First-principles data

compound	system	method	remark	result
Cu(111) (clean surface)	reaction Hf(MeCp)2Me(OMe) → Hf(MeCp)2(OMe)* + Me* (Hf(MeCp)2Me(OMe) = methoxo(methyl)bis(methylcyclopentadienyl)hafnium) at a full inhibitor layer of butanethiol (bound by BuSH → C4H9S* + ½ H2; 6.1 per nm²), less one molecule per cell,, cell footprint 1.48 nm²	r2SCAN+rVV10	a surface atom is drawn up, over an unknown barrier; an unconfirmed saddle	qB(reacting Cu, TS) from Bader charge analysis 0.20 e; qB(reacting Hf, TS) from Bader charge analysis 2.16 e; qB(reacting C, TS) from Bader charge analysis -0.39 e
Cu2O(100) with 5.6 bridging OH per nm² (a model of copper's native oxide)	reaction Hf(NMe2)4 → Hf(NMe2)3* + NMe2* (Hf(NMe2)4 = tetrakis(dimethylamido)hafnium) at a full inhibitor layer of aniline (bound by aniline + OH* → C6H6N* + H2O; 4.2 per nm²), less one molecule per cell,, 1.43 nm² cell	r2SCAN+rVV10	-	qB(reacting Cu, TS) from Bader charge analysis 0.62 e; qB(reacting O, TS) from Bader charge analysis -1.31 e; qB(reacting Hf, TS) from Bader charge analysis 2.47 e; qB(reacting N, TS) from Bader charge analysis -1.16 e